DFT results

When Ti<sub>2</sub>Co<sub>3</sub>Cu<sub>3</sub> (Fmmm) is calculated with r2SCAN meta-GGA, the calculated band gap is 0.0 eV.
We ran HISS on the (110) surface of chalcopyrite CuBSe<sub>2</sub> (I-42d) (film thickness 9.3 Å) and found that its calculated band gap is 2.6 eV.